{"compound": "MgZn3O4", "space_group": "Pm", "method": "rigid-ion Morse (force field)", "total energy with respect to the Cm configuration with 42% unlike-atom pairs [meV/atom]": -0.291}